First-principles data

compound  symmetry  case  theory  remark  ΔE_f [eV atom⁻¹]  measured
Mg2Zn3S4Se  No. 8  -  MACE-MPA-0 (machine-learned potential)  -  -1.02  -
La2Zr2GeO9  No. 12  -  r2SCAN meta-GGA  -  -3.33  -
Mg-Pd-Ag compound Mg2Pd5Ag5  No. 12  -  SevenNet-l3i5 (machine-learned potential)  -  -0.26  -
Ta-Nb-W compound Ta2NbW5  No. 10  -  HSE06 hybrid DFT  -  -0.06  -
magnesium silicide (Mg3Si2)  No. 127  -  HSE06 hybrid DFT  doubtful: it includes the strain energy of another functional's geometry  -0.05  -
niobium aluminum boride (Nb4AlB)  No. 124  -  WC  doubtful: it includes the strain energy of another functional's geometry  -0.37  -
vanadium tin selenide (VSn2Se6)  No. 148  atomically thin sheet, 1 layer  DFT-LDA  not the ground state; doubtful: it includes the strain energy of another functional's geometry  -0.32  -
Mo-Rh-Co-Ni compound Mo4Rh8CoNi3  No. 8  -  MACE-MPA-0 (machine-learned potential)  -  -0.17  -
Mn4Ir2Rh4Pt2AlGa3  No. 42  -  SevenNet-0 (machine-learned potential)  -  -0.54  -
ordered Al2Te2.5S0.5  No. 8  -  DFT (PBEsol)  -  -0.48  -
cesium lanthanum silver iodide (Cs2LaAgI6)  No. 164  -  PBEsol+D3  doubtful: it includes the strain energy of another functional's geometry  -1.77  -
ScAl2Te4  Imma  -  r2SCAN meta-GGA  -  -0.73  -
Ba6Mg2In  Fmmm  -  r²SCAN+SOC  doubtful: it includes the strain energy of another functional's geometry  -0.17  -
Pd-Pt-Sn compound Pd2PtSn2  No. 36  -  DFT-LDA  doubtful: it includes the strain energy of another functional's geometry  -0.44  -
silver manganese titanium selenide (Ag2Mn2TiSe6)  No. 162  -  r²SCAN+rVV10  doubtful: it includes the strain energy of another functional's geometry  -0.70  -
Mg-Mn-Pd compound Mg2MnPd3  No. 164  -  HSE06 hybrid DFT  not the ground state; doubtful: it includes the strain energy of another functional's geometry  -0.79  -
Pb5SSe3Te  No. 8  -  mBEEF  doubtful: it includes the strain energy of another functional's geometry  -0.50  -
MgAsTe2Br  No. 12  -  r2SCAN meta-GGA  -  -0.68  -
MgAl2Se3S  No. 8  -  DFT (PBEsol)  -  -0.99  -
ordered Sn0.8Ge0.2Se2  No. 12  atomically thin sheet, 1 layer  r²SCAN+D3(BJ)-ATM  -  -0.31  -
VPtGa  I4mm  -  PET-OMat-S (machine-learned potential)  -  -0.44  -
V3B4  Immm  -  MACE-MPA-0 (machine-learned potential)  -  -0.82  formation enthalpy = -486.6 kJ/mol, or -0.72047 eV/atom (298 K)
SnBiSbTe4  No. 10  atomically thin sheet, 1 layer  rVV10  -  -0.15  -
Ir-Rh-Al compound IrRhAl2  No. 225  -  HSE06 hybrid DFT  doubtful: it includes the strain energy of another functional's geometry  -1.27  -
Co-Au-In compound CoAuIn3  No. 156  -  DFT (PBEsol)  -  -0.08  -
chromium tungsten osmium sulfide (Cr5WOs2S8)  No. 1  -  DFT (PBEsol)  -  -0.47  -
Ni-Cu-Ag compound Ni4Cu2Ag  No. 38  -  MACE-MPA-0 (machine-learned potential)  -  0.10  -
magnesium silver indium sulfide (Mg2AgInS4)  No. 8  -  DFT (PBEsol)  -  -0.91  -
Cd3TeSe2  No. 5  -  MACE-MPA-0 (machine-learned potential)  -  -0.46  -
Cd4MgZn3S2Te6  No. 8  -  DFT (PBEsol)  -  -0.47  -
Hf3ZrCN2  No. 160  -  DFT-LDA  doubtful: it includes the strain energy of another functional's geometry  -1.65  -
Co-Ru-Ni-Ga compound Co3RuNi2Ga6  No. 107  -  TM  doubtful: it includes the strain energy of another functional's geometry  -0.41  -